Calculated properties

HfSi2 [Cmcm], stoichiometric crystal by PBEsol + transition-state theory with r²SCAN vibrations (remark: the same calculation in r2SCAN missed its lab check on diffusion in compounds; a lower path may exist) → Arrhenius activation energy at 300 °C of the net-transport (not tracer) diffusivity of Hf (along a) 4.24 eV, log10 of the net-transport (not tracer) diffusivity of Hf in cm²/s at 100 °C (along a) -58.1, log10 of the net-transport (not tracer) diffusivity of Hf in cm²/s at 300 °C (along a) -38.1, log10 of the net-transport (not tracer) diffusivity of Hf in cm²/s at 400 °C (along a) -32.6
orthorhombic HfAl [Cmcm], off-stoichiometric, +0.2 at.% Hf by r²SCAN + transition-state theory with r²SCAN vibrations (remark: this method missed its lab check on diffusion in compounds; a lower path may exist) → Arrhenius activation energy at 300 °C of the net-transport (not tracer) diffusivity of Hf (along c) 2.31 eV, log10 of the net-transport (not tracer) diffusivity of Hf in cm²/s at 100 °C (along c) -37.0, log10 of the net-transport (not tracer) diffusivity of Hf in cm²/s at 300 °C (along c) -26.1, log10 of the net-transport (not tracer) diffusivity of Hf in cm²/s at 400 °C (along c) -23.1, prefactor of the net-transport (not tracer) diffusivity of Hf (along c) 1e-06 cm²/s, activation volume of the net-transport (not tracer) diffusivity of Hf (along c) 0.54 atomic volumes
orthorhombic HfSi [Pnma], at stoichiometry by RPBE + transition-state theory with r²SCAN vibrations (remark: the same calculation in r2SCAN missed its lab check on diffusion in compounds; a lower path may exist) → Arrhenius activation energy at 300 °C of the net-transport (not tracer) diffusivity of Hf (along b) 5.14 eV, log10 of the net-transport (not tracer) diffusivity of Hf in cm²/s at 100 °C (along b) -69.6, log10 of the net-transport (not tracer) diffusivity of Hf in cm²/s at 300 °C (along b) -45.4, log10 of the net-transport (not tracer) diffusivity of Hf in cm²/s at 400 °C (along b) -38.7
tetragonal Hf₂Si [I4/mcm], off-stoichiometric, +0.2 at.% Si by PBEsol + transition-state theory with r²SCAN vibrations (remark: the same calculation in r2SCAN missed its lab check on diffusion in compounds; a lower path may exist) → Arrhenius activation energy at 300 °C of the net-transport (not tracer) diffusivity of Hf (in the basal plane) 4.97 eV, log10 of the net-transport (not tracer) diffusivity of Hf in cm²/s at 100 °C (in the basal plane) -68.5, log10 of the net-transport (not tracer) diffusivity of Hf in cm²/s at 300 °C (in the basal plane) -45.1, log10 of the net-transport (not tracer) diffusivity of Hf in cm²/s at 400 °C (in the basal plane) -38.6